Formula & Space group & System & Theory & Remark & ⁹¹Zr nuclear quadrupole coupling constant (NQCC) [MHz] \\
\hline
monoclinic ZrO$_{2}$ & P2$_{1}$/c & fluorine–titanium defect pair (F$_{\mathrm{O}}$–Ti$_{\mathrm{Zr}}$), charge 0, spin 1/2, on the O site with 3 Zr at a mean 2.09 Å, about C1 symmetry, nucleus: Zr with 7 O at 2.06 to 2.29 Å, 3.38 Å from the atom with the most spin & r2SCAN on HSE06 geometries & not checked against measurements & -20.7 \\